Formula & Symmetry & System & Theory & Remark & Result & experiment \\
\hline
HfTi & Cm & - & optB86b-vdW & - & density of states within about 0.2 eV of the Fermi level 1.039 states/eV per atom & - \\
Fe4Co3Ni & Cmmm & +0.75% uniaxial strain along [010] & GGA-PBEsol & - & density of states within about 0.2 eV of the Fermi level 1.008 states/eV per atom; spin polarisation near the Fermi level -69.88 %; largest spin moment on one atom 2.815 μB & - \\
Ag5Ge2 & R-3m & - & RPBE & - & density of states within about 0.2 eV of the Fermi level 0.313 states/eV per atom & - \\
WZr3Si2Ge2 & Pm & - & GGA-PBEsol & - & density of states within about 0.2 eV of the Fermi level 0.539 states/eV per atom & - \\
LiLaZn4Ge4 & P4mm & - & RPBE & - & density of states within about 0.2 eV of the Fermi level 0.190 states/eV per atom & - \\
Hf6NiSb2 & P-62m & - & GGA-PBEsol & - & density of states within about 0.2 eV of the Fermi level 0.586 states/eV per atom & - \\
B2 TiCo & Pm-3m & -2.25% uniaxial strain along [111], other dimensions held & LDA & - & density of states within about 0.2 eV of the Fermi level 1.267 states/eV per atom; mean Fermi velocity 3.451 10⁵ m/s; largest spin moment on one atom 0.000 μB & - \\
CoNiAl2 & P21 & -3% uniaxial strain along [100], other dimensions held & GGA-PBEsol & - & density of states within about 0.2 eV of the Fermi level 0.735 states/eV per atom; energy relative to the unstrained cell 10.24 meV/atom; uniaxial stress, positive in tension -9.623 GPa & - \\
LiCo3O4 & Cmmm & at 20 GPa & GGA-PBE & - & density of states within about 0.2 eV of the Fermi level 0.518 states/eV per atom; spin polarisation near the Fermi level -29.29 %; largest spin moment on one atom 1.380 μB & - \\
MnRuPt3Ni3 & P4mm & +3% biaxial strain in the (001) plane, other dimensions held & GGA-PBE & - & density of states within about 0.2 eV of the Fermi level 1.107 states/eV per atom; spin polarisation near the Fermi level -17.27 %; largest spin moment on one atom 3.745 μB; energy relative to the unstrained cell 29.70 meV/atom; mean in-plane stress, positive in tension 11.02 GPa & - \\
MnB2 & P6/mmm & -3.6% biaxial strain in the (11-20) plane & r²SCAN & not the ground state & density of states within about 0.2 eV of the Fermi level 0.437 states/eV per atom; mean Fermi velocity 3.931 10⁵ m/s; spin polarisation near the Fermi level 9.36 %; largest spin moment on one atom 2.229 μB & unstrained MnB2 (P6/mmm): ordered moment = 2.6 μB (for Mn, 77 K) \\
Co4C2AsCl & P-6m2 & at 4 GPa & GGA-PBEsol & - & density of states within about 0.2 eV of the Fermi level 0.460 states/eV per atom & - \\
TlGaSeTe & P63mc & - & PBE+D3(BJ) & doubtful & density of states within about 0.2 eV of the Fermi level 0.106 states/eV per atom & - \\
corundum-type Ti2O3 & - & +2% biaxial strain in the (10-10) plane & GGA-PBE & doubtful & density of states within about 0.2 eV of the Fermi level 0.478 states/eV per atom & - \\
PtAg2NiSi4 & Pm & - & GGA-PBE & - & density of states within about 0.2 eV of the Fermi level 0.311 states/eV per atom & - \\
Ta2NbSi6 & C222 & - & r²SCAN & - & density of states within about 0.2 eV of the Fermi level 0.312 states/eV per atom & - \\
PbSnTe2 & Pmma & +0.5% biaxial strain in the (001) plane & GGA-PBE & doubtful & density of states within about 0.2 eV of the Fermi level 0.088 states/eV per atom & - \\
GePb4C5 & R3m & - & GGA-PBEsol & - & density of states within about 0.2 eV of the Fermi level 0.258 states/eV per atom & - \\
Ga2InPSb2 & P3m1 & - & revPBE & - & density of states within about 0.2 eV of the Fermi level 0.098 states/eV per atom & - \\
TiVMoN3 & P3m1 & - & GGA-PBEsol & - & density of states within about 0.2 eV of the Fermi level 0.525 states/eV per atom & - \\
Zn6Sb3As & R-3m & - & r²SCAN+D4 & - & density of states within about 0.2 eV of the Fermi level 0.267 states/eV per atom & - \\
Nb3Mo2CN4 & Amm2 & +1.5% biaxial strain in the (001) plane, other dimensions held & WC & - & density of states within about 0.2 eV of the Fermi level 0.218 states/eV per atom; energy relative to the unstrained cell 12.81 meV/atom; mean in-plane stress, positive in tension 12.48 GPa & - \\
ZrTi3Si4 & Pm & at 2 GPa & LDA & - & density of states within about 0.2 eV of the Fermi level 0.295 states/eV per atom & - \\
Au3Cd & Pm-3m & at 12 GPa & vdW-DF-C09 & - & density of states within about 0.2 eV of the Fermi level 0.284 states/eV per atom & - \\
Pb2Ge5C & P3m1 & - & GGA-PBE & - & density of states within about 0.2 eV of the Fermi level 0.298 states/eV per atom & - \\
EuGe2-type CaSi2 & P-3m1 & - & PBE+SOC & - & density of states within about 0.2 eV of the Fermi level 0.195 states/eV per atom; mean Fermi velocity 6.476 10⁵ m/s & - \\
Ta2V3CN4 & I4/mmm & - & GGA-PBE & - & density of states within about 0.2 eV of the Fermi level 0.650 states/eV per atom & - \\
NbS2 & - & two-dimensional structure, +3% biaxial strain in its plane & GGA-PBE & - & density of states within about 0.2 eV of the Fermi level 0.986 states/eV per atom; energy relative to the unstrained cell 26.47 meV/atom; mean in-plane stress, positive in tension 3.911 N/m & - \\
TaW & Pm-3m & - & GGA-PBE & - & density of states within about 0.2 eV of the Fermi level 0.738 states/eV per atom; mean Fermi velocity 6.704 10⁵ m/s; shear modulus (Hill average) 71.14 GPa; Young's modulus (Hill average) 194.7 GPa; energy relative to the Imma structure 4.98 meV/atom; Poisson's ratio (Hill average) 0.369 & - \\
WHfO4 & Cmmm & - & RPBE & - & density of states within about 0.2 eV of the Fermi level 0.749 states/eV per atom & - \\
IrNi & P4/mmm & - & r²SCAN & - & density of states within about 0.2 eV of the Fermi level 1.097 states/eV per atom; mean Fermi velocity 4.251 10⁵ m/s; shear modulus (Hill average) 141.3 GPa; Young's modulus (Hill average) 366.3 GPa; elastic constant C11 487.5 GPa; elastic constant C12 198.9 GPa & - \\
simple cubic Si & - & - & AM05+SOC & - & density of states within about 0.2 eV of the Fermi level 0.417 states/eV per atom; mean Fermi velocity 13.25 10⁵ m/s & - \\